- clean Ir(111), ordered monolayer of the sulfonic acid C8H18O3S (R-SO3H → RSO3* + ½ H2, R = octyl), areal density 5.24 nm⁻², 1-molecule supercell: rev-vdW-DF2 (remark: not checked against measurements) WF of the uncoated surface 5.79 eV
- clean Al(111), ordered monolayer of the amine C10H6F17N (R-NH2 → RNH2*, R = 1H,1H,2H,2H-perfluorodecyl), areal density 2.9 nm⁻², 1-molecule supercell: rev-vdW-DF2 (remark: not checked against measurements) WF of the uncoated surface 4.24 eV
- clean Pt(111), ordered monolayer of C6H6O (R-OH → RO* + ½ H2, R = phenyl), areal density 3.75 nm⁻², 1-molecule supercell: optB88-vdW on rev-vdW-DF2 geometries (remark: not checked against measurements; noisy by about 0.05 eV) WF of the uncoated surface 6.00 eV
- pristine (110) face of RuO₂, ordered monolayer of the phosphonic acid C4H11O3P (R-PO(OH)2 → RPO3H* + H*, R = butyl, H* on a surface anion), areal density 5.1 nm⁻², 2-molecule supercell: BEEF-vdW on rev-vdW-DF2 geometries (remark: not checked against measurements; r2SCAN+rVV10's magnetism here may be an artefact) WF of the uncoated surface 5.78 eV
- bare Co(0001), ordered monolayer of the thiol C18H38S (R-SH → RS* + ½ H2, R = octadecyl), 3.81 molecules per nm², 1 per cell: optB88-vdW on rev-vdW-DF2 geometries (remark: not checked against measurements; noisy by about 0.05 eV) WF of the uncoated surface 5.24 eV
- clean Cu(100), ordered monolayer of the phosphonic acid C11H26NO3P (R-PO(OH)2 → RPO3H* + ½ H2, R = 11-aminoundecyl), areal density 5.26 nm⁻², 2-molecule supercell: rev-vdW-DF2 (remark: not checked against measurements) WF of the uncoated surface 4.81 eV
- bare Ta(110), ordered monolayer of the phosphonic acid C12H11O3P (R-PO(OH)2 → RPO3H* + ½ H2, R = biphenyl-4-yl), 5.21 molecules per nm², 2 per cell: rev-vdW-DF2 (remark: not checked against measurements) WF of the uncoated surface 5.02 eV
- bare θ-TaN(0001), ending in Ta, ordered monolayer of the carboxylic acid C7H6O2 (R-COOH → RCOO* + ½ H2, R = phenyl), 3.84 molecules per nm², 2 per cell: optB88-vdW on rev-vdW-DF2 geometries (remark: not checked against measurements; noisy by about 0.05 eV) WF of the uncoated surface 5.26 eV
- clean Ti(0001), ordered monolayer of the carboxylic acid C13H26O2 (R-COOH → RCOO* + ½ H2, R = dodecyl), areal density 5.39 nm⁻², 2-molecule supercell: rev-vdW-DF2 (remark: not checked against measurements; r2SCAN+rVV10's magnetism here may be an artefact) WF of the uncoated surface 4.56 eV
- pristine (100) face of TiN, ordered monolayer of the carboxylic acid C7HF5O2 (R-COOH → RCOO* + ½ H2, R = pentafluorophenyl), areal density 2.8 nm⁻², 1-molecule supercell: optB88-vdW on rev-vdW-DF2 geometries (remark: not checked against measurements; noisy by about 0.05 eV) WF of the uncoated surface 3.20 eV